compound	space group	functional	result
ScZrRh2	Fm-3m, cubic	SG4	min. optical phonon freq. at Γ (imag. as negative) 126.5 1/cm
BiSI	C2/m, monoclinic	r²SCAN+D3(BJ)	average nearest-neighbor distance at the 3-coordinate Bi site 2.687 angstrom